With r2SCAN meta-GGA, we obtain for monoclinic Sc6Se5S (C2/m) a bulk elastic modulus of 84 GPa.
Calculations on the (001) facet of pseudobrookite-type cobalt dititanate with DFT (PBEsol) yield an E_surf of 0.82 J m-2.